* Hf3P4 (No. 220): DFT-r2SCAN ΔEf -1.10 eV atom⁻¹
* LuOsH6 (No. 166): DFT-r2SCAN ΔEf -0.17 eV atom⁻¹
* Ga5NP3As (No. 44): DFT-r2SCAN ΔEf -0.39 eV atom⁻¹
* Hf3MoIr2 (Cmmm): PET-MAD-S 1.6 (machine-learned potential) ΔEf -0.77 eV atom⁻¹
* Sr4BiAs (No. 63): DFT-HSE06 ΔEf -0.90 eV atom⁻¹
* InTa3B8 (P6/mmm): DFT-r2SCAN ΔEf -0.44 eV atom⁻¹
* Sn6S3TeSe2 (No. 8): DFT-PBEsol ΔEf -0.42 eV atom⁻¹
* AuCuZn (P3m1): r2SCAN+SOC (remark: doubtful: it includes the strain energy of another functional's geometry) ΔEf -0.11 eV atom⁻¹
* ZrTiSnS6 (No. 156): r2SCAN+D3(BJ) ΔEf -1.33 eV atom⁻¹
* ZrTe (P-6m2): RPA@r2SCAN ΔEf -1.06 eV atom⁻¹
* CaRhP (No. 109): DFT-HSE06 ΔEf -1.12 eV atom⁻¹
* Zr4AuGaN2 (No. 187): DFT (LDA) (remark: doubtful: it includes the strain energy of another functional's geometry) ΔEf -1.36 eV atom⁻¹
* CaHgF4 (No. 123), superlattice with a 1 + 1 repeat: DFT-PBEsol ΔEf -2.69 eV atom⁻¹
* Ti4CN (No. 119): r2SCAN+SOC ΔEf -1.11 eV atom⁻¹
* Zr3MoRu2 (No. 123): DFT-r2SCAN ΔEf -0.46 eV atom⁻¹
* SrScPt2Zn (No. 119): DFT-r2SCAN ΔEf -0.97 eV atom⁻¹
* Cd6Se2TeS3 (No. 1): DFT-PBEsol ΔEf -0.56 eV atom⁻¹
* HfZr2 (No. 187): MACE-MPA-0 (machine-learned potential) ΔEf 0.05 eV atom⁻¹
* HfTaSe2Te2 (P2/m): DFT (LDA) ΔEf -0.81 eV atom⁻¹
* GeSi9 (R3m): DFT-r2SCAN ΔEf 0.01 eV atom⁻¹
* SrZn2As2 (No. 164): DFT-PBEsol ΔEf -0.65 eV atom⁻¹
* Be5Ti (P6/mmm): DFT (LDA) ΔEf -0.20 eV atom⁻¹
* CaSnF6 (No. 225): r2SCAN-L ΔEf -3.16 eV atom⁻¹
* RaB2H6 (No. 160): DFT-HSE06 (remark: doubtful: it includes the strain energy of another functional's geometry) ΔEf -0.40 eV atom⁻¹
* AgSCO3F3 (R-3): SevenNet-0+D3(BJ) (machine-learned potential) ΔEf -1.23 eV atom⁻¹
* BaEu4Li (No. 123): DFT-PBEsol ΔEf 0.03 eV atom⁻¹
* BaCdAu2Zn (F222): BEEF-vdW ΔEf -0.51 eV atom⁻¹
* Ga3AlAs4 (Pmm2): BEEF-vdW ΔEf -0.38 eV atom⁻¹
* YRuGa5 (P4/mmm): MACE-MPA-0 (machine-learned potential) ΔEf -0.51 eV atom⁻¹
* K3Cu3P2 (No. 166): DFT (LDA) ΔEf -0.34 eV atom⁻¹
* LaOI (P4/nmm): PBEsol+D3 ΔEf -3.24 eV atom⁻¹
* NiCu3 (No. 65): TM ΔEf 0.01 eV atom⁻¹